{"compound": "Zr3Cu3AuPb2", "space_group": "P-62m", "method": "optB88-vdW", "remark": "doubtful: the cell and its end members may not have kept one structure", "ΔE_mix vs. P-62m Zr3Cu4Pb2 and P-62m Zr3Au4Pb2 [meV per atom]": -25.29}